At the PBEsol level, WC-type NbN shows a density of states N(E) averaged over approximately EF ± 0.4 eV of 0.133 states/eV per atom. At the PBEsol level, CdBi2O6 (Pmn21) shows a Hill-averaged shear modulus GH of 51.59 GPa, an E_Hill of 130.9 GPa, a maximum phonon frequency at Γ (simulation cell) of 616.4 cm⁻¹, a ν (Hill average) of 0.269, a longitudinal wave velocity of the polycrystalline aggregate of 4.482 km/s and a transverse acoustic velocity vT in polycrystalline form of 2.520 km/s. According to PBEsol, a neutral N vacancy (site 6 of 8) in GeSi5N8 (Pm) (28-atom cell) (remark: doubtful) has a total spin magnetic moment of the cell of 0.413 μB and a largest local spin magnetic moment μ_spin of 0.049 μB. According to LDA, the Ga_Cr defect in rutile-type CrO2 (1-in-8 replacement) has a density of states N(E) averaged over approximately EF ± 0.4 eV of 0.376 states/eV per atom, a spin polarization ratio near the Fermi energy of 99.36 %, a total spin magnetic moment of the cell of 13 μB and a largest local spin magnetic moment μ_spin of 2.172 μB.